## tetragonal Si2GeC (#115)
PET-MAD-S 1.6 (machine-learned potential) results
remark: doubtful: the cell and its end members may not have kept one structure
energy of mixing from SiGe and SiC in the F-43m structure: 437.4 meV/atom

## Si4GeC3 (P-43m)
DFT-r2SCAN results
remark: doubtful: it includes the strain energy of another functional's geometry
energy of mixing from SiGe and SiC in the F-43m structure: 428.0 meV/atom